DFT results

SiO2, (100) film, about 10 Å thick, with Se for the outermost O by DFT (PBEsol) -> DOS near E_F (about ±0.2 eV) 0.070 states/eV per atom